At the r2SCAN level, intermetallic NbFeNi2 (P4/mmm) shows a site moments (Nb) of -0.50 μB, a site moments (Fe) of 2.10 μB and a site moments (Ni) of -0.19 μB.
At the r2SCAN+U level, francium copper nickel fluoride (FrCuNiF6) (Imma) shows a site moments (Cu) of 1.17 μB and a site moments (Ni) of -1.63 μB.
According to r2SCAN, intermetallic Pd4Pt (I4/m) has a site moments (Pd) of 0.43 μB and a site moments (Pt) of 0.58 μB.
At the r2SCAN level, titanium nickel phosphide (TiNi4P2) (P42/mnm) shows a site moments (Ti) of 0.29 μB and a site moments (Ni) of 0.09 μB.
According to r2SCAN+U, calcium tungsten oxide (CaW2O6) (C2/m) has a site moments (W) of 0.46 μB.
At the r2SCAN+U level, BaCaVF7 (P21/c) shows a site moments (V) of 1.51 μB.
At the r2SCAN level, intermetallic Mo3Ni (Cmmm) shows a site moments (Ni) of 0.06 μB.
At the r2SCAN level, barium silver palladium oxide (Ba3AgPdO6) (R-3c) shows a site moments (Ag) of 0.27 μB, a site moments (Pd) of 0.08 μB and a site moments (O) of 0.11 μB.